Calculated properties

Calculations on Cr on C's site in 3C-SiC (F-43m) (charge +1, 3 unpaired electrons, Cr relaxed off the site, like an interstitial beside a vacancy, no free-carrier scattering, 1e20 defects/cm³, 300 K, relaxation-time approximation) with r2SCAN + T-matrix and Boltzmann transport (remark: this method missed its lab check on dopants that give free carriers; the defect's scattering is probably a little low; leaves out scattering by the defect's spin or reorientation; may not be converged in the phonon mesh) yield a 50% accumulation frequency of the lattice thermal conductivity of 1.9 THz and a cutoff phonon mean free path for 50% accumulation of κ_lat of 4200 nm.